Simulation summary

Task: estimate the LAK on r2SCAN geometries result for bulk Si (Fd-3m) containing Al_Si defects at a site fraction of 0.781% (3.9×10²⁰ cm⁻³) (neutral dopants in a periodic supercell, undoped r2SCAN lattice parameters, without SOC) (remark: the same calculation in HSE06 missed its lab check).
Answer: hole Drude effective mass 0.384 m0 and intraband plasma frequency 1.18 eV

Q: What does r2SCAN give for heavily carbon-doped InAs (F-43m, 1.1×10²¹ dopant atoms/cm³ on 6.25% of the arsenic sites) (neutral dopants in a periodic supercell, lattice constants fixed at the undoped r2SCAN+rVV10 values, without SOC) (remark: the same calculation in HSE06 missed its lab check)?
A: The hole Drude effective mass is 0.523 m0 and the intraband plasma frequency is 1.71 eV.